Calculations on an O atom (of a hydroxyl; neighbours Ga at 1.86 Å (which has 4 O), Ga at 1.93 Å (4 O); H at 0.997 Å; 1.0 Å from the defect) at interstitial H (charge +1; as a hydroxyl; nearest metals Ga at 2.4 Å, Ga at 2.5 Å, Zn at 2.9 Å, Zn at 3.1 Å and Ga at 3.2 Å) in amorphous InGaZnO4 of low density (5.24 g/cm³) with r²SCAN (remark: such values missed their lab check; a learned potential made the glass) yield an oxygen-17 quadrupolar coupling C_Q of 7.56 MHz and an asymmetry parameter η of the electric field gradient tensor of 0.42.